Calculated properties

## CdTlF6 (R-3, No. 148)
HSE12s results
density of states N(E) averaged over approximately EF ± 0.2 eV: 0.347 states/eV per atom

## ZrMo3C4 (I4/mmm), on the lattice of ZrTa3C4
r2SCAN meta-GGA results
density of states N(E) averaged over approximately EF ± 0.2 eV: 0.585 states/eV per atom

## La2PdPt (Amm2, No. 38), same cell size and shape as La2PdCu
DFT-LDA results
density of states N(E) averaged over approximately EF ± 0.2 eV: 0.701 states/eV per atom
mean Fermi velocity ⟨vF⟩: 5.226 10⁵ m/s

## Mg3ZrAu4 (Im-3m)
HSE06 hybrid DFT results
density of states N(E) averaged over approximately EF ± 0.2 eV: 0.499 states/eV per atom

## Li5Ni (P-62m, No. 189), same cell size and shape as Li5Pd
HSE06 hybrid DFT results
density of states N(E) averaged over approximately EF ± 0.2 eV: 0.315 states/eV per atom

## PtAg3 (Pm-3m, No. 221), under biaxial strain of +1% in the (111) plane
HSE06 hybrid DFT results
density of states N(E) averaged over approximately EF ± 0.2 eV: 0.249 states/eV per atom
mean Fermi velocity ⟨vF⟩: 11.09 10⁵ m/s
strain energy: 1.844 meV/atom
average in-plane normal stress (+ tensile, − compressive): 1.868 GPa

## ZrVS3Te (P3m1)
vdW-DF2 results
density of states N(E) averaged over approximately EF ± 0.2 eV: 0.668 states/eV per atom
spin polarisation in the vicinity of the Fermi level: 81.33 %
maximum local spin moment: 1.324 Bohr magnetons

## Sc3S2 (R-3m, No. 166), +2.4% axial strain along [0001] at fixed cross-section
HSE06 hybrid DFT results
density of states N(E) averaged over approximately EF ± 0.2 eV: 0.576 states/eV per atom

## SrZr2Pt2 (I4/mmm)
vdW-DF-C09 results
density of states N(E) averaged over approximately EF ± 0.2 eV: 0.538 states/eV per atom

## IrCu3 (P-6m2, No. 187)
vdW-DF-C09 results
density of states N(E) averaged over approximately EF ± 0.2 eV: 0.625 states/eV per atom

## Ni3In2Te2 (R-3m)
r2SCAN meta-GGA results
density of states N(E) averaged over approximately EF ± 0.2 eV: 0.510 states/eV per atom

## NiCu4Sn (F-43m, No. 216)
HSE06 hybrid DFT results
density of states N(E) averaged over approximately EF ± 0.2 eV: 0.470 states/eV per atom